Q: What does r2SCAN give for Ni₂ScLa₂ (space group P4/mbm, no. 127)?
A: The number of 5d electrons per lanthanum atom in filled states is 2.5, the La 5d-band center vs. EF (occupied states) is -1.86 eV, the number of 4f electrons per lanthanum atom in filled states is 0.2, the La 4f-band center vs. EF (occupied states) is -1.37 eV, the number of 3d electrons per scandium atom in filled states is 1.7 and the Sc 3d-band center vs. EF (occupied states) is -1.19 eV.